Simulation summary

ZnHgSTe (11-20) (space group P3m1), d_slab = 8.6 Å | PBEsol+D3 | VBM depth below vacuum 5.58 eV
ThSiO4, slab model of the (110) surface, ≈13-Å-thick layer | DFT-PBEsol | VBM depth below vacuum 7.08 eV